DFT results

Calculations on the reaction Si-H* + GaMe3 → Si-GaMe2* + CH4 (ligand exchange on a hydrogen-ended surface) on Si(100)-(2×1):H, one H per surface dimer atom (1.18 nm² surface cell) with HSE06-D3(BJ)//r2SCAN+rVV10 (remark: not checked against measurements) yield a binding energy before reaction (negative if bound) of -0.55 eV, a net reaction energy including product desorption, from separated reactants to separated products of -1.07 eV, a product-complex energy relative to the separated reactants (products adsorbed, not yet desorbed) of -1.24 eV and a desorption energy of the gaseous product of 0.17 eV. With HSE06-D3(BJ)//r2SCAN+rVV10 with a CCSD(T) cluster correction, we obtain for the etch step (*O)3SiBr + HF(g) → (*O)3SiF + HBr(g) (HF replacing Br) on (101)-oriented α-cristobalite SiO2 with 4.9 single surface silanol groups per square nanometer (1.63 nm² surface cell) (remark: not checked against measurements) a binding energy of the reactant to the surface (negative if bound) of -0.50 eV, a reaction energy ΔEr (free reactants → free products) of -0.56 eV, an adsorbed product complex energy with respect to the isolated reactants of -0.86 eV and a desorption energy of the gas-phase product of 0.30 eV.